Computed values

Task: estimate the MACE-MPA-0 (machine-learned potential) result for orthorhombic strontium gold silicide Sr<sub>2</sub>AuSi (Amm2, No. 38).
Answer: bulk modulus K 39 GPa

Q: What does DFT-PBEsol give for Mg4GeSe3S2 (Cm)?
A: The bulk modulus K is 69 GPa.

Q: What does PET-OMAD-S (machine-learned potential) give for tetragonal TaZn<sub>2</sub> intermetallic (I4/mmm, No. 139)?
A: The bulk modulus K is 141 GPa.

Task: estimate the PET-OMAD-S (machine-learned potential) result for tetragonal ordered Ga<sub>0.8</sub>Al<sub>0.2</sub>As (I-4m2, No. 119).
Answer: bulk modulus K 64 GPa

Task: estimate the optPBE-vdW result for trigonal Pb<sub>2</sub>SnS<sub>2</sub>Se (P3m1, No. 156).
Answer: bulk modulus K 43 GPa

Q: What does DFT-PBEsol give for trigonal AgIr<sub>2</sub>Sn<sub>2</sub> intermetallic (P-3m1, No. 164)?
A: The bulk modulus K is 158 GPa.

Q: What does DFT-PBEsol give for rhombohedral Ta<sub>2</sub>TiNb<sub>3</sub> intermetallic (R-3m, No. 166)?
A: The bulk modulus K is 182 GPa.

Q: What does DFT-PBEsol give for tetragonal barium calcium ruthenium oxide Ba<sub>2</sub>CaRuO<sub>6</sub> (I4/m, No. 87) (remark: not the ground state)?
A: The bulk modulus K is 122 GPa.

Task: estimate the SevenNet-0 (machine-learned potential) result for tetragonal Y<sub>6</sub>AgAu<sub>3</sub>In<sub>2</sub> intermetallic (I4mm, No. 107).
Answer: bulk modulus K 67 GPa

Task: estimate the DFT-HSE06 result for cubic ordered Ta<sub>3</sub>Se<sub>0.5</sub>S<sub>0.5</sub> (Pm-3, No. 200).
Answer: bulk modulus K 195 GPa

Q: What does DFT-PBEsol give for orthorhombic ordered W<sub>0.5</sub>Mo<sub>0.5</sub> (Cmmm, No. 65)?
A: The bulk modulus K is 303 GPa.

Q: What does DFT-PBEsol give for Zr2PtPdGa2 (P-6m2)?
A: The bulk modulus K is 155 GPa.

Q: What does PET-MAD-S 1.6+D3(BJ) (machine-learned potential) give for orthorhombic sodium zinc chloride NaZnCl<sub>3</sub> (Cmc2<sub>1</sub>, No. 36)?
A: The bulk modulus K is 19 GPa.

Task: estimate the DFT (LDA) result for rhombohedral rubidium thallium oxide RbTlO (R3m, No. 160).
Answer: bulk modulus K 34 GPa

Task: estimate the PET-OMAD-S (machine-learned potential) result for orthorhombic GaAl<sub>2</sub>BAs<sub>4</sub> (Amm2, No. 38).
Answer: bulk modulus K 76 GPa

Q: What does MACE-MPA-0 (machine-learned potential) give for rhombohedral ordered InP<sub>0.75</sub>As<sub>0.25</sub> (R-3m, No. 166)?
A: The bulk modulus K is 75 GPa.

Q: What does DFT-PBEsol give for monoclinic Ga<sub>3</sub>BN<sub>2</sub>P<sub>2</sub> (Pm, No. 6)?
A: The bulk modulus K is 135 GPa.

Q: What does PET-OMAD-S (machine-learned potential) give for orthorhombic ordered Ba<sub>0.75</sub>Ca<sub>0.25</sub>Te (Cmmm, No. 65)?
A: The bulk modulus K is 32 GPa.

Task: estimate the DFT-PBEsol result for tetragonal TaVFe<sub>4</sub>Ga<sub>2</sub> intermetallic (I4/mmm, No. 139).
Answer: bulk modulus K 239 GPa

Q: What does GAM give for Al2PAs (P21/m)?
A: The bulk modulus K is 65 GPa.

Task: estimate the PET-OMat-S (machine-learned potential) result for tetragonal Nb<sub>2</sub>Co<sub>5</sub>Rh intermetallic (I4/mmm, No. 139).
Answer: bulk modulus K 208 GPa

Task: estimate the MACE-MPA-0 (machine-learned potential) result for monoclinic Sc<sub>2</sub>SnSiO<sub>7</sub> (Cm, No. 8).
Answer: bulk modulus K 117 GPa

Task: estimate the DFT-PBEsol result for monoclinic Mg<sub>2</sub>Ge<sub>3</sub>O<sub>8</sub> (C2/m, No. 12).
Answer: bulk modulus K 149 GPa

Task: estimate the DFT-PBEsol result for LiHfIrGe (F-43m).
Answer: bulk modulus K 166 GPa

Task: estimate the PET-OMAD-S (machine-learned potential) result for CuInSe2 (P3m1).
Answer: bulk modulus K 56 GPa
As measured, CuInSe2 (chalcopyrite, I-42d) has a bulk modulus of 48 GPa.

Task: estimate the PET-OMAD-S (machine-learned potential) result for Cd3Hg2ZnS6 (P3m1).
Answer: bulk modulus K 60 GPa

Task: estimate the SevenNet-l3i5 (machine-learned potential) result for Cu2CdGeSe2Te2 (C2).
Answer: bulk modulus K 53 GPa

Q: What does SevenNet-0 (machine-learned potential) give for Be2Zn3SSe4 (R3m)?
A: The bulk modulus K is 66 GPa.

Q: What does PET-OMAD-S (machine-learned potential) give for orthorhombic BaGa<sub>2</sub>Se<sub>2</sub>Te<sub>2</sub> (Cccm, No. 66)?
A: The bulk modulus K is 25 GPa.

Q: What does PET-OMat-S (machine-learned potential) give for tetragonal zirconium aluminum selenide ZrAlSe (P4/nmm, No. 129)?
A: The bulk modulus K is 94 GPa.

Q: What does PET-OMAD-S (machine-learned potential) give for cubic MgNi<sub>3</sub>Sc<sub>4</sub> intermetallic (Im-3m, No. 229)?
A: The bulk modulus K is 93 GPa.

Task: estimate the DFT-PBEsol result for tetragonal RhCd<sub>2</sub> intermetallic (P4/mmm, No. 123).
Answer: bulk modulus K 103 GPa